Calculated properties

## Ag2Pd9Fe in No. 123
PBEsol results
electronic density of states near the Fermi level (within about 0.4 eV): 0.959 states/eV per atom
spin polarization ratio near the Fermi energy: -18.87 %
maximum site-projected spin moment: 3.319 Bohr magnetons